Relaxed structures from a DFT study of a free-standing (011) film of 8 cation layers cut from polar orthorhombic (Pmn21) HfO2; indexed on a 3.4 × 5.1 × 3.8 Å cell, bare, faces named by its polarization as cut

They can include metastable forms, forms that only their symmetry keeps from distorting, and reference structures, such as a clean host or a free molecule. Many lattices were held, and may come from another functional. Learned potentials proposed many of the starting structures, and made any amorphous part.

A film (32 Hf and 64 O atoms), relaxed in r2SCAN+rVV10:
96
Lattice="6.8114 0 0 3.4057 6.3776 0 0 0 38.5" pbc="T T F"
O 7.949 5.057 7.008
O 4.913 4.245 7.439
O 6.349 0.984 7.534
Hf 2.907 5.197 7.896
O 2.731 3.118 7.957
O 3.288 0.788 8.168
Hf 4.717 2.333 8.178
Hf 1.364 1.658 8.447
Hf 6.574 5.139 8.414
O 6.713 3.053 8.963
O 4.553 6.092 9.155
O 8.519 5.312 9.492
O 4.505 2.627 10.135
O 1.674 1.935 10.499
O 6.326 4.979 10.715
Hf 6.487 2.863 11.067
O 6.272 0.848 11.202
Hf 4.805 6.303 11.289
Hf 8.322 5.704 11.47
O 3.449 4.808 11.598
Hf 3.21 2.815 11.738
O 3.412 0.691 12.064
O 8.049 3.71 12.255
O 5.162 2.971 12.621
O 1.227 0.361 13.297
O 8.578 5.96 13.669
O 2.987 2.631 13.87
Hf 3.183 0.494 14.2
O 6.362 4.868 14.318
Hf 8.296 3.995 14.465
Hf 5.011 3.355 14.616
O 6.949 2.477 14.747
Hf 6.723 0.472 14.858
O 3.512 4.72 15.208
O 4.733 1.386 15.395
O 1.874 0.601 15.773
O 8.131 4.418 16.444
O 5.275 3.634 16.814
O 6.494 0.299 17.007
Hf 3.289 4.545 17.348
O 3.055 2.54 17.45
Hf 4.993 1.663 17.6
Hf 1.709 1.025 17.752
O 3.647 0.149 17.904
Hf 6.817 4.523 18.013
O 7.02 2.39 18.347
O 4.833 5.433 18.543
O 8.787 4.645 18.919
O 4.827 2.092 19.581
O 1.97 1.304 19.957
O 6.594 4.347 20.153
Hf 6.797 2.214 20.486
O 6.561 0.21 20.596
Hf 5.094 5.712 20.747
Hf 8.62 5.074 20.9
O 3.747 4.197 21.049
Hf 3.513 2.192 21.151
O 3.714 0.061 21.493
O 8.338 3.103 21.686
O 5.483 2.321 22.055
O 4.928 6.135 22.726
O 8.882 5.35 23.104
O 3.291 2.017 23.291
Hf 6.892 6.264 23.641
O 6.665 4.26 23.753
Hf 8.603 3.381 23.883
Hf 5.318 2.742 24.034
O 7.251 1.869 24.179
Hf 3.62 6.243 24.299
O 3.816 4.106 24.63
O 5.036 0.777 24.83
O 2.17 0 25.202
O 8.453 3.763 25.879
O 5.566 3.026 26.245
O 3.391 6.045 26.435
Hf 3.594 3.922 26.761
O 3.355 1.929 26.904
Hf 5.293 1.032 27.029
Hf 1.998 0.434 27.21
O 7.342 5.888 27.296
Hf 7.127 3.873 27.432
O 7.289 1.758 27.785
O 5.129 4.802 28
O 2.297 4.111 28.364
O 5.097 1.419 29.008
O 2.25 0.644 29.344
O 6.901 3.682 29.536
Hf 7.041 1.596 30.086
Hf 5.439 5.078 30.053
Hf 8.898 4.402 30.322
O 3.516 5.948 30.337
O 4.072 3.615 30.537
Hf 3.896 1.537 30.604
O 7.265 5.751 30.966
O 1.89 2.491 31.06
O 5.665 1.679 31.492

A film (32 Hf and 64 O atoms), relaxed in r2SCAN+rVV10:
96
Lattice="6.8114 0 0 3.4057 6.3776 0 0 0 36.4" pbc="T T F"
O 3.401 0.112 6.997
O 6.807 0.112 6.997
O 5.105 3.714 7.02
O 8.51 3.714 7.02
Hf 3.402 4.498 7.794
Hf 6.808 4.498 7.794
Hf 1.699 1.147 7.901
Hf 5.105 1.147 7.901
O 3.402 2.246 8.423
O 6.807 2.245 8.423
O 5.104 5.697 8.763
O 8.51 5.697 8.763
O 3.402 4.246 9.908
O 6.808 4.246 9.908
O 1.699 1.424 10.094
O 5.104 1.424 10.094
Hf 3.402 2.355 10.734
Hf 6.807 2.355 10.734
Hf 5.104 5.435 10.815
Hf 8.51 5.435 10.815
O 3.402 0.01 11.398
O 6.807 0.01 11.398
O 5.104 3.539 11.665
O 8.51 3.539 11.665
O 3.402 2.068 12.842
O 6.807 2.068 12.842
O 5.104 5.637 13.123
O 8.51 5.637 13.123
Hf 3.402 0.19 13.73
Hf 6.807 0.191 13.73
Hf 5.104 3.292 13.751
Hf 8.51 3.292 13.751
O 3.401 4.202 14.364
O 6.807 4.203 14.364
O 1.698 1.411 14.637
O 5.104 1.411 14.637
O 3.402 6.291 15.813
O 6.807 6.291 15.813
O 5.105 3.498 16.099
O 8.51 3.498 16.099
Hf 1.699 1.151 16.719
Hf 5.104 1.151 16.719
Hf 3.402 4.412 16.707
Hf 6.807 4.412 16.708
O 3.402 2.06 17.329
O 6.807 2.059 17.33
O 5.104 5.649 17.612
O 8.51 5.649 17.613
O 3.402 4.147 18.788
O 6.808 4.147 18.788
O 1.699 1.363 19.066
O 5.105 1.363 19.066
Hf 3.402 2.269 19.681
Hf 6.808 2.268 19.681
Hf 5.105 5.385 19.692
Hf 8.511 5.385 19.692
O 3.402 6.302 20.297
O 6.808 6.301 20.298
O 5.105 3.505 20.588
O 8.511 3.505 20.588
O 3.402 2.009 21.763
O 6.808 2.009 21.763
O 5.105 5.597 22.033
O 8.511 5.598 22.033
Hf 3.402 0.128 22.648
Hf 6.808 0.129 22.649
Hf 5.105 3.229 22.67
Hf 8.511 3.229 22.67
O 3.402 4.162 23.275
O 6.808 4.162 23.274
O 1.699 1.352 23.559
O 5.105 1.352 23.559
O 3.402 6.258 24.735
O 6.808 6.259 24.735
O 5.106 3.412 25.001
O 8.511 3.412 25.001
Hf 3.403 4.364 25.585
Hf 6.808 4.364 25.585
Hf 1.7 1.067 25.666
Hf 5.105 1.067 25.666
O 3.403 1.998 26.305
O 6.808 1.997 26.306
O 5.105 5.553 26.492
O 8.511 5.553 26.492
O 3.403 4.103 27.637
O 6.808 4.102 27.637
O 1.7 1.177 27.977
O 5.105 1.177 27.977
Hf 3.403 2.275 28.499
Hf 6.808 2.274 28.498
Hf 5.105 5.301 28.606
Hf 8.511 5.301 28.606
O 5.106 3.31 29.403
O 8.511 3.31 29.403
O 3.403 6.086 29.379
O 6.808 6.085 29.38
